Computed values

formula & symmetry & system & theory & result & experiment \\
\hline
tetragonal nickel niobate (NiNb₂O₆) & P4₂/mnm & - & r²SCAN+U & D_calc 5.55 g/cm^3; E_hull (compound itself excluded from the hull) 30 meV per atom & - \\
α-germanium telluride & R3m & - & DFT-LDA & D_calc 6.50 g/cm^3 & density = 6.2 g/cm³ (approximate) \\
tetragonal Mg₅Ir₂Pt & P4/mmm & - & r²SCAN & D_calc 9.17 g/cm^3; cohesive energy 4.02 eV per atom; total density of states (TDOS) at E_F 0.267 per eV per atom & - \\
Ba2ScAlTe4Se & Cmc21 & - & r²SCAN+rVV10 & D_calc 5.13 g/cm^3; cohesive energy 4.36 eV per atom & - \\
tetragonal BaMg₂Sb₂ & I4/mmm & - & r²SCAN & D_calc 4.60 g/cm^3; E_hull (compound itself excluded from the hull) 43 meV per atom; cohesive energy 3.04 eV per atom & BaMg2Sb2 (Al2CaSi2 type, P-3m1): density = 4.47 g/cm³ (X-ray density) \\
K3VSe4 & I-43m & - & GGA-PBE & D_calc 3.10 g/cm^3; cohesive energy 3.34 eV per atom & - \\
orthorhombic NaCu₂P & Cmcm & - & r²SCAN & D_calc 4.75 g/cm^3; E_hull (compound itself excluded from the hull) 31 meV per atom; cohesive energy 3.35 eV per atom; total density of states (TDOS) at E_F 0.30 per eV per atom & - \\
monoclinic Mn₂O₃(OH) & Pm & - & r²SCAN+U & D_calc 4.05 g/cm^3; E_hull (compound itself excluded from the hull) 31 meV per atom & - \\
hexagonal TlNi₂SbTe₂ & P6₃/mmc & no spin & r²SCAN & D_calc 8.28 g/cm^3; cohesive energy 3.32 eV per atom; total density of states (TDOS) at E_F 0.616 per eV per atom & - \\
orthorhombic Co₂RhCl₆ & Pnnm & - & r²SCAN & D_calc 3.96 g/cm^3; E_hull (compound itself excluded from the hull) 94 meV per atom; cohesive energy 3.37 eV per atom & - \\
LiY2Ge & Fm-3m & - & r²SCAN & D_calc 4.78 g/cm^3; cohesive energy 3.89 eV per atom; total density of states (TDOS) at E_F 0.60 per eV per atom & - \\
LaNi2H6 & P6/mmm & - & r²SCAN & D_calc 5.79 g/cm^3; cohesive energy 3.49 eV per atom; total density of states (TDOS) at E_F 0.094 per eV per atom & - \\
orthorhombic dicalcium cuprate (Ca₂CuO₃) & Pmmm & - & r²SCAN & D_calc 4.26 g/cm^3; E_hull (compound itself excluded from the hull) 23 meV per atom; cohesive energy 5.16 eV per atom & Ca2CuO3 (Immm): density = 4.28 g/cm³ (single crystal, directly measured density) \\
LiAlO2 & Pna21 & - & r²SCAN+rVV10 & D_calc 2.75 g/cm^3; E_hull (compound itself excluded from the hull) 23 meV per atom; cohesive energy 5.76 eV per atom & density = 2.685 g/cm³ (β, orthorhombic) \\
cubic Co₄Be₃P & Im3̄m & - & r²SCAN & D_calc 6.98 g/cm^3; E_hull (compound itself excluded from the hull) -20 meV per atom; cohesive energy 4.59 eV per atom; total density of states (TDOS) at E_F 0.19 per eV per atom & - \\
hexagonal CsMo₃S₃ & P6₃/m & - & r²SCAN & D_calc 5.05 g/cm^3; cohesive energy 4.75 eV per atom & - \\
Na3PdH7 & R-3m & - & r²SCAN & D_calc 2.48 g/cm^3 & - \\
orthorhombic Na₄IrO₄ & Pmmm & - & r²SCAN & D_calc 4.27 g/cm^3; cohesive energy 3.75 eV per atom & - \\
monoclinic Th(PO₂F₂)(PO₄) & P2₁/c & - & r²SCAN+rVV10 & D_calc 4.66 g/cm^3; E_hull (compound itself excluded from the hull) 29 meV per atom; cohesive energy 6.03 eV per atom & - \\
tetragonal Sc₂Ir₅Si₂B & P4/mbm & - & r²SCAN & D_calc 12.95 g/cm^3; E_hull (compound itself excluded from the hull) 312 meV per atom; cohesive energy 6.59 eV per atom; total density of states (TDOS) at E_F 0.21 per eV per atom & - \\
trigonal SrAlSiH & P3m1 & - & r²SCAN+rVV10 & D_calc 3.15 g/cm^3; E_hull (compound itself excluded from the hull) -57 meV per atom; cohesive energy 3.75 eV per atom & - \\
hexagonal KPbBi & P6₃mc & - & r²SCAN+rVV10 & D_calc 6.48 g/cm^3; E_hull (compound itself excluded from the hull) 23 meV per atom; cohesive energy 2.53 eV per atom & - \\
tetragonal Ti₄O₅ & I4/m & - & r²SCAN+U & D_calc 4.74 g/cm^3; E_hull (compound itself excluded from the hull) 10 meV per atom & - \\
orthorhombic CsCoO₂ & Pna2₁ & - & r²SCAN+U & D_calc 5.15 g/cm^3; E_hull (compound itself excluded from the hull) 24 meV per atom & - \\
PaPtSi & P-6m2 & - & GGA-PBE & D_calc 12.83 g/cm^3; E_hull (compound itself excluded from the hull) -118 meV per atom; cohesive energy 6.68 eV per atom; total density of states (TDOS) at E_F 0.98 per eV per atom & - \\
monoclinic P₃N₃Br₈ & Cm & - & r²SCAN+D4 & D_calc 3.17 g/cm^3; E_hull (compound itself excluded from the hull) 55 meV per atom & - \\
hexagonal boron trichloride (BCl₃) & P6₃/m & - & r²SCAN+rVV10 & D_calc 1.96 g/cm^3; E_hull (compound itself excluded from the hull) -419 meV per atom; cohesive energy 3.73 eV per atom & BCl3 (hexagonal, P63): density = 1.8 g/cm³ (calculated from crystal structure) \\
Li7V2O2Br9 & C2/m & - & r²SCAN+U+rVV10 & D_calc 3.85 g/cm^3; E_hull (compound itself excluded from the hull) 81 meV per atom & - \\
tetragonal BaMg₄Ge₂ & P4₂/mnm & - & GGA-PBE & D_calc 3.67 g/cm^3; E_hull (compound itself excluded from the hull) 17 meV per atom; cohesive energy 2.53 eV per atom; total density of states (TDOS) at E_F 0.39 per eV per atom & - \\
cubic NaHg & Fd3̄m & - & r²SCAN & D_calc 7.83 g/cm^3; E_hull (compound itself excluded from the hull) 24 meV per atom; cohesive energy 1.01 eV per atom; total density of states (TDOS) at E_F 0.37 per eV per atom & - \\
monoclinic barium tetrafluoroborate (Ba(BF₄)₂) & C2/m & - & r²SCAN & D_calc 3.72 g/cm^3; E_hull (compound itself excluded from the hull) -83 meV per atom; cohesive energy 5.41 eV per atom & - \\
tetragonal FeAlO₂F₂ & I4₁md & - & r²SCAN+rVV10 & D_calc 4.17 g/cm^3; cohesive energy 5.45 eV per atom & - \\